{"formula": "IrMnSrP2(100) surface", "sg": "I-4m2", "case": "3.9 Å thick film", "xc": "DFT-r2SCAN", "remark": "doubtful: it includes the strain energy of another functional's geometry", "surface energy [J/m²]": 0.9}
{"formula": "Pd2RhY3Mg3", "sg": "P31m", "case": "B_i[0], 27-atom host supercell", "xc": "DFT-r2SCAN", "largest shift of a host atom [Å]": 0.236}
{"formula": "chalcopyrite AlAgS2", "case": "In_Ag, 1/8 substitution", "xc": "BEEF-vdW", "substitution energy [eV]": 0.8}
{"formula": "HfCrPt6", "sg": "P4/mmm", "case": "neutral Cr-on-Pt antisite (next to 4 Hf and 8 Pt), 32-atom cell, from the pure elements", "xc": "PET-OMat-S (machine-learned potential)", "formation energy [eV]": 1.2}
{"formula": "tetragonal TiSrO3", "sg": "I4/mcm", "case": "Li_Ti, 1/8 substitution", "xc": "DFT-HSE06", "substitution energy [eV]": 12.4}
{"formula": "Nb3MoAl2C2", "sg": "P3m1", "case": "Ta substituting for Nb (site 1 of 3), 1 in 12", "xc": "rev-vdW-DF2", "remark": "doubtful: it includes the strain energy of another functional's geometry", "substitution energy [eV]": -0.1}
{"formula": "ordered Ta0.75Nb0.25Co2", "sg": "P-4m2", "case": "Mo_Ta (next to 12 Co and 4 Ta), 1/6 substitution", "xc": "r²SCAN+rVV10", "density of states within about 0.4 eV of the Fermi level [states/eV per atom]": 0.991, "spin polarisation near the Fermi level [%]": -5.09, "net spin moment of the cell [μB]": 26.16, "largest spin moment on one atom [μB]": 1.575}
{"formula": "SnGe3", "sg": "I-42d", "case": "(110) surface, 8.3 Å film, hydrogen-capped", "xc": "DFT-HSE06", "theoretical smallest direct gap [eV]": 1.696}